Calculated properties

With r²SCAN+U+rVV10, we obtain for Sr2MnSnCl8 (space group P2/m, #10) an electric field gradient V_zz at Sr of 1.50 ×10²¹ V/m², a strontium electric field gradient (EFG) asymmetry parameter of 0.23, a size of the Sr NMR quadrupolar coupling C_Q of 11.1 MHz, a frequency of the uppermost Sr NQR line of 1.84 MHz, an electric field gradient V_zz at Mn of 1.06 ×10²¹ V/m² and a manganese electric field gradient (EFG) asymmetry parameter of 0.38.
With r²SCAN+U, we obtain for BaPuCl6 (space group R-3, #148) a Pu-site μ_spin magnitude (incl. SOC) of 3.68 μ_B and a total spin magnetization with SOC of 3.84 μB per formula unit.
Calculations on Y6Ge2Te3Se (space group C2/m, #12) with r²SCAN+rVV10 yield an atomic volume of 27.0 Å³ per atom.
Calculations on Cs2AgF4 (space group Cmce) with r²SCAN yield an average Bader charge of Cs of 0.92 e, an average Bader charge of Ag of 1.21 e and an average Bader charge of F of -0.76 e.